Ru2Y3La2 (C2/c) | r2SCAN | bulk modulus K 54 GPa
Sb5Se (Imm2) | r2SCAN+rVV10 | bulk modulus K 43 GPa